Calculated properties

| crystal | space group | case | method | result |
|---|---|---|---|---|
| MgTl2S2 | C2/c | spin-unpolarized | r2SCAN+rVV10 | density 6.24 g/cm³; cohesive energy 3.36 eV/atom |
| V8Hf3TlO24 | P1 | - | DFT-HSE06 | density 4.97 g/cm³; energy above competing phases 70 meV/atom |